Computed values

band alignment (HSE06, as a correction to r²SCAN) run on calcium magnesium tungstate (space group #14), (0 1 0) facet, against: GaN (remark: about 1.7 eV less on a face of like energy) finished: barrier for holes from GaN by HSE06 = 1.67 eV
r²SCAN+U run on NiSO4 (space group Cmcm) finished: density = 4.00 g/cm³, energy above competing phases = -102 meV/atom [measured: density = 4.01 g/cm³ (orthorhombic (I), X-ray density, X-ray diffraction)]
DFT (r2SCAN) run on CuBe3 (space group #194), (20-21) facet finished: work function = 5.04 eV
DFT (r2SCAN) run on Li2HgGeO4 (space group #31) finished: theoretical band gap = 1.78 eV
DFT (r2SCAN) run on Cd4BeS5 (space group #82), (2 1 0) facet finished: ionization potential = 6.33 eV
r²SCAN+U+rVV10 run on CaPbBi2Mn4Al2O16 (space group #6) finished: energy of formation = -2.16 eV per atom
DFT (r2SCAN) run on Cu6MgO8 (space group #225) finished: bulk modulus = 148 GPa
DFT (r2SCAN) run on LaNi2Ru3 (space group #191), (30-31) facet finished: surface energy = 1.99 J/m²
DFT-PBEsol run on Hf3Ti3C2N3 (space group #8), (1 0 -1) facet finished: surface energy = 1.92 J/m²
DFT (r2SCAN) run on RuW5N6 (space group I4/mmm) finished: largest atomic moment = 0.09 μB, magnetisation = 0.01 T, size of the spin polarisation at Fermi level = 1 %
DFT (r2SCAN) run on Mn3VN4 (space group #221) finished: shear modulus = 103 GPa, Young's modulus = 268 GPa
DFT (r2SCAN) run on Zr3Pt2CuIn2Sb (space group #119), (1 0 3) facet (remark: may be polar) finished: surface energy = 1.59 J/m²